With PBEsol on HSE06 geometries, we obtain for the H–H complex (Hᵢ–Hᵢ) in rutile TiO₂ (P4₂/mnm) (charge 0, spin 1, about C1 symmetry, nucleus: Ti with 6 O at 1.99 to 2.04 Å, 7.49 Å from the atom with the most spin) (remark: hardly checked against measurements for such a metal; much of the isotropic part may be the PAW potential's error; the orbital term is left out, and may be large) a ⁴⁷Ti Fermi contact term a_iso of 5.66 MHz.